magnesium gallium aluminum selenide (MgGaAlSe4) (space group I-4, no. 82), pressurized to 1 GPa; AM05; hole conductivity effective mass (directional harmonic mean): 0.644 m₀
WSTe (space group R3m); r2SCAN+D3(BJ); density ρ: 8.974 g/cm³; average nearest-neighbour interatomic distance: 2.521 angstrom; length of lattice vector a: 3.344 angstrom; unit-cell parameter c: 19.68 angstrom; average distance from the W site to its 3 nearest neighbors: 2.427 angstrom
Cu2GaAlO4 (space group P-3m1), +2% biaxial strain in the (0001) plane; PBE (remark: without LO-TO splitting); top zone-centre optical mode: 736 cm⁻¹
ordered In0.5Ga0.5As (space group P3m1, no. 156), +1.5% (11-20) biaxial strain; PBEsol; out-of-plane strain normal to (11-20): -1.008 %
ordered Zr0.5Ti0.5SnS4 (space group C2/m, no. 12), -1.2% (001) biaxial strain; HSE03; calculated E_g (direct): 0.850 eV
Ir-Ni compound IrNi3 (space group R-3m, no. 166); PBEsol; net magnetization: 0.57 μB per atom
strontium hafnium tin oxide (Sr3HfSnO7) (space group I4mm, no. 107); SevenNet-l3i5 (machine-learned potential); single-crystal elastic constant C44: 63.75 GPa
Ag-Cu-Al compound AgCuAl2 (space group P2/m, no. 10), -2.4% (001) biaxial strain; PET-OMAD-S (machine-learned potential); wavenumber of the lowest-lying optical phonon at the Brillouin zone centre (negative if imaginary): 95.04 cm⁻¹